Q: What does r2SCAN+rVV10 give for monoclinic Mg3O2(TeO3) (P21, no. 4)?
A: The heat of formation is -2.35 eV/atom.